Simulation summary

Task: estimate the r2SCAN with HSE06 band edges result for a platinum-on-silicon substitution in beta-silicon nitride (P63/m, no. 176) (remark: spin-orbit coupling matters here, and is left out; less sure for a partly filled d or f shell; a charge may not be stable; the host's gap may be too narrow).
Answer: double acceptor level (-1/-2) above E_v 3.40 eV and double acceptor level (-1/-2) below E_c 2.37 eV

Q: What does r2SCAN with HSE06 band edges give for a cerium-on-aluminum substitution in alpha-alumina (remark: less sure for a partly filled d or f shell; the host's gap may be too narrow; not checked against measurements)?
A: The donor level (+1/0) above E_v is 4.24 eV and the donor level (+1/0) below E_c is 3.87 eV.

Task: estimate the HSE06 result for fluorine in an interstitial position next to a titanium-on-hafnium substitution in monoclinic hafnium oxide (lowest-energy structure taken separately for each charge) (remark: the pair may not be bound; not checked against measurements).
Answer: triple acceptor level (-2/-3) above E_v 5.42 eV, dε(-2/-3)/dP, referenced to the VBM 33 meV/GPa and shift per unit pressure of the (-2/-3) trap depth measured from the conduction band edge, E_C − E_T -32 meV/GPa

Task: estimate the DD-RSH-CAM result for a potassium-on-carbon substitution in 4H-silicon carbide (substitutional site 2b, coordination number 4 with Si ligands, mean bond length at the site 1.88 Å) (remark: a lower state may be missing).
Answer: double donor level (+2/+1) above E_v 1.61 eV and double donor level (+2/+1) below E_c 1.73 eV